Calculated properties

RbMgTlF₄ (I4mm), (001) in-plane biaxial strain of -2.4% / r²SCAN+D4 / static k value: 11.7
CuAlSTe (Cc) / r²SCAN / static k value: 9.5
Mg4SSe2Te (Pmm2) / GGA-PBEsol / static k value: 7.5
LiBa₂AgSb₂ (P-6m2) / GGA-PBEsol (remark: doubtful) / static k value: 24.2
ordered CaZn₁.₅Cd₀.₅Se₂Te (P1) / r²SCAN / static k value: 12.7
ordered Cs₀.₄Li₀.₆I (C2/m) / GGA-PBEsol / static k value: 8.9
K3Zn2F7 (I4/mmm), +2.4% biaxial strain in the (100) plane, other dimensions held / GGA-PBEsol / static k value: 10.7
ScCuOSe (P4/nmm) / GGA-PBEsol / static k value: 30.1
CaMg2S3 (Immm) / GGA-PBEsol / static k value: 16.7
Ca₃S₂Te (P-3m1) / GGA-PBEsol / static k value: 12.6
Be₃N₂ (P6₃/mmc) / GGA-PBEsol / static k value: 18.8
Al4NAs2Sb (I-42m), at 0.5 GPa / GGA-PBEsol (remark: doubtful) / static k value: 14.6